{"formula": "clean Ir(111)", "case": "surface Ir atom (bonded to 9 Ir, and to C of the adsorbate; 0.1 Å above the adsorbate-free surface's top heavy atom; one of 3 alike) beside intact adsorbed dicobalt hexacarbonyl tert-butylacetylene, surface coverage 0.63 nm⁻²", "xc": "r²SCAN ΔSCF on r²SCAN+rVV10 geometries", "remark": "its lab check passed, but had no case like this; partly dissociated, with a bond stretched by over 18%; at best metastable, as a reacted form is lower", "core-level Ir 4f7/2 binding energy (from the Fermi level, calibrated to one measured line) [eV]": 60.75, "core-level Ir 4f7/2 binding-energy shift (relative to the substrate's own line) [eV]": -0.06, "initial-state part of the Ir 4f7/2 shift (relative to the substrate's own line) [eV]": -0.24, "final-state (screening) part of the Ir 4f7/2 shift (relative to the substrate's own line) [eV]": 0.18}